Computed values

Formula & Symmetry & System & Functional & Remark & Result \\
\hline
zirconium titanium carbide ZrTi$_2$C$_3$ & Immm & - & GGA-PBEsol & without LO-TO splitting & highest Γ-point phonon frequency 665 1/cm \\
GaAlSb2 & P-4m2 & -1.2% biaxial strain in the (001) plane & rSCAN & - & hole effective mass (harmonic mean over directions) 0.129 m_e; strain energy 2.356 meV/atom; average in-plane normal stress (+ tensile, − compressive) -1.153 GPa \\
barium magnesium phosphide BaMg$_2$P$_2$ & P$\bar{3}$m1 & - & PET-OMat-S+D3(BJ) (machine-learned potential) & - & V/N 24.5 A^3/atom \\
Ru$_2$Pt intermetallic & P$\bar{3}$m1 & - & PET-OMAD-S (machine-learned potential) & - & Voigt–Reuss–Hill shear modulus 155.6 GPa; modulus of elasticity (Hill average) 397.1 GPa; elastic stiffness c11 555.5 GPa; elastic stiffness c12 206.3 GPa; elastic stiffness c13 153.9 GPa; elastic stiffness c33 529.6 GPa \\